First-principles data

Task: estimate the transition-state theory on rev-vdW-DF2//r2SCAN+rVV10 result for Mo(CO)6 adsorbed on a full inhibitor layer of butylphosphonic acid (bound by BuPO3H2 → PC4H10O3* + ½ H2; 5.6 per nm²) on bare TiN(100) (1.78 nm² cell, gas at 10 Pa) (remark: not checked against measurements; with estimated vibrations).
Answer: log10 of the equilibrium fractional coverage by the intact molecule at 250 °C, ignoring reactions -11.1

Q: What does transition-state theory on ωB97M-V//r2SCAN+rVV10 give for bis(N,N'-diisopropylacetamidinato)manganese adsorbed on a-Si$_{3}$N$_{4}$ with 4.3 NH$_{2}$/nm² and 4.3 NH/nm² (2.33 nm² supercell, gas pressure 10 Pa) (remark: not checked against measurements; one patch of a glass that a learned potential made; the adsorbed molecule has a nearly broken bond; the slab has a lower form)?
A: The log10 of the equilibrium fractional coverage by the intact molecule at 250 °C, ignoring reactions is -3.1.

Q: What does transition-state theory on r2SCAN+rVV10 give for H2O adsorbed on a full inhibitor layer of acetic acid (bound by AcOH + OH* → C2H3O2* + H2O; 6.7 per nm²) on non-crystalline HfO$_{2}$ with 6.7 surface OH groups per square nanometer (1.19 nm² supercell, gas pressure 10 Pa) (remark: this method missed its lab check on layers' densities and losses; one patch of a glass that a learned potential made)?
A: The log10 of the equilibrium fractional coverage by the intact molecule at 250 °C, ignoring reactions is -6.1.

Q: What does transition-state theory on optB88-vdW//r2SCAN+rVV10 give for bis(acetylacetonato)dicarbonylruthenium adsorbed on a full inhibitor layer of aniline (bound by aniline → C6H6N* + ½ H2; 5.4 per nm²) on clean Cu(111) surface (1.48 nm² supercell, gas pressure 10 Pa) (remark: not checked against measurements; with estimated vibrations)?
A: The log10 of the equilibrium fractional coverage by the intact molecule at 250 °C, ignoring reactions is -8.9.

Task: estimate the transition-state theory on HSE06-D3(BJ)//r2SCAN+rVV10 result for tetrakis(dimethylamido)hafnium adsorbed on Si$_{0.5}$Ge$_{0.5}$(100):OH,H with OH on Si and H on Ge in each dimer, alternating sides along the row (1.22 nm² supercell, gas pressure 10 Pa) (remark: not checked against measurements; one random arrangement of the alloy).
Answer: log10 of the equilibrium fractional coverage by the intact molecule at 250 °C, ignoring reactions -9.7

Q: What does transition-state theory on optB88-vdW//r2SCAN+rVV10 give for bis(ethylcyclopentadienyl)ruthenium adsorbed on Mo(110) with a (2×1) overlayer of 0.5 ML O in threefold hollow sites (1.12 nm² supercell, gas pressure 10 Pa) (remark: not checked against measurements)?
A: The log10 of the equilibrium fractional coverage by the intact molecule at 250 °C, ignoring reactions is -2.8.

Q: What does transition-state theory on ωB97M-V//r2SCAN+rVV10 give for bis(1-dimethylamino-2-propoxo)copper adsorbed on a full inhibitor layer of (dimethylamino)trimethylsilane (bound by SiMe3(NMe2) + H* → SiC3H9* + C2H7N; 2.8 per nm²), less one molecule per cell, on amorphous SiO2 with 4.1 OH per nm² (1.45 nm² cell, gas at 10 Pa) (remark: not checked against measurements; one patch of a glass that a learned potential made; the slab has a lower form; with estimated vibrations)?
A: The log10 of the equilibrium fractional coverage by the intact molecule at 250 °C, ignoring reactions is -3.9.

Task: estimate the transition-state theory on rev-vdW-DF2//r2SCAN+rVV10 result for tricarbonyl(trimethylenemethane)ruthenium adsorbed on a full inhibitor layer of p-toluidine (bound by toluidine → C7H8N* + ½ H2; 1.9 per nm²) on clean Ru(0001) surface (1.57 nm² supercell, gas pressure 10 Pa) (remark: not checked against measurements; it binds more strongly between the inhibitors; rates may be too high at low temperature; with estimated vibrations).
Answer: log10 of the equilibrium fractional coverage by the intact molecule at 250 °C, ignoring reactions -10.3

Q: What does transition-state theory on r2SCAN+rVV10 give for bis(acetylacetonato)dioxomolybdenum adsorbed on a full inhibitor layer of (dimethylamino)trimethylsilane (bound by SiMe3(NMe2) + H* → SiC3H9* + C2H7N; 2.7 per nm²), less one molecule per cell, on non-crystalline Al$_{2}$O$_{3}$ with 7.2 surface OH groups per square nanometer (1.11 nm² supercell, gas pressure 10 Pa) (remark: not checked against measurements; crowded by its periodic images; one patch of a glass that a learned potential made; the slab has a lower form; with estimated vibrations)?
A: The log10 of the equilibrium fractional coverage by the intact molecule at 250 °C, ignoring reactions is -2.0.

Task: estimate the transition-state theory on r2SCAN+rVV10 result for HfCl4 adsorbed on a full inhibitor layer of bis(dimethylamino)dimethylsilane (bound by SiMe2(NMe2)2 + H* → SiC4H12N* + C2H7N; 2.0 per nm²) on OH-terminated a-MoO$_{3}$ (4.1 OH/nm²) as a model for molybdenum native oxide (1.46 nm² supercell, gas pressure 10 Pa) (remark: not checked against measurements; one patch of a glass that a learned potential made; with estimated vibrations).
Answer: log10 of the equilibrium fractional coverage by the intact molecule at 250 °C, ignoring reactions -2.7

Q: What does transition-state theory on rev-vdW-DF2//r2SCAN+rVV10 give for HfCl4 adsorbed on a full inhibitor layer of phenylphosphonic acid (bound by PhPO3H2 → PC6H6O3* + ½ H2; 2.0 per nm²), less one molecule per cell, on clean W(110) surface (1.48 nm² supercell, gas pressure 10 Pa) (remark: not checked against measurements; with estimated vibrations)?
A: The log10 of the equilibrium fractional coverage by the intact molecule at 250 °C, ignoring reactions is 0.0.

Task: estimate the transition-state theory on rev-vdW-DF2//r2SCAN+rVV10 result for aniline adsorbed on bare Si-Co-Si-terminated CoSi$_{2}$(111) surface (1.10 nm² supercell, gas pressure 10 Pa) (remark: not checked against measurements).
Answer: log10 of the equilibrium fractional coverage by the intact molecule at 250 °C, ignoring reactions -4.7

Q: What does transition-state theory on HSE06-D3(BJ)//r2SCAN+rVV10 give for ethanol adsorbed on native cobalt oxide, modelled as wurtzite CoO(0001) with 5.7 bridging OH/nm² (1.40 nm² supercell, gas pressure 10 Pa) (remark: not checked against measurements; includes a rearrangement of the surface)?
A: The log10 of the equilibrium fractional coverage by the intact molecule at 250 °C, ignoring reactions is -1.9.

Task: estimate the transition-state theory on r2SCAN+rVV10 result for tetrakis(dimethylamido)hafnium adsorbed on a full inhibitor layer of aniline (bound by aniline → C6H6N* + ½ H2; 3.0 per nm²) on clean Rh(111) surface (0.99 nm² supercell, gas pressure 10 Pa) (remark: not checked against measurements; r2SCAN+rVV10's magnetism here may be an artefact; with estimated vibrations).
Answer: log10 of the equilibrium fractional coverage by the intact molecule at 250 °C, ignoring reactions -5.3

Q: What does transition-state theory on ωB97M-V//r2SCAN+rVV10 give for H2 adsorbed on a full inhibitor layer of ethanol (bound by EtOH + OH* → C2H5O* + H2O; 4.5 per nm²) on hydroxylated m-ZrO$_{2}$($\bar{1}$11) with 4.5 × 10¹⁴ bridging OH/cm² (1.33 nm² supercell, gas pressure 10 Pa) (remark: r2SCAN+rVV10 missed its lab check on layers' densities and losses)?
A: The log10 of the equilibrium fractional coverage by the intact molecule at 250 °C, ignoring reactions is -7.7.

Q: What does transition-state theory on rev-vdW-DF2//r2SCAN+rVV10 give for tetrakis(dimethylamido)hafnium adsorbed on a full inhibitor layer of 3-hexyne (bound by hexyne → C6H9* + H*; 2.6 per nm²), less one molecule per cell, on bare C54-TiSi2(001) (1.57 nm² cell, gas at 10 Pa) (remark: not checked against measurements; the slab has a lower form; with estimated vibrations)?
A: The log10 of the equilibrium fractional coverage by the intact molecule at 250 °C, ignoring reactions is -3.8.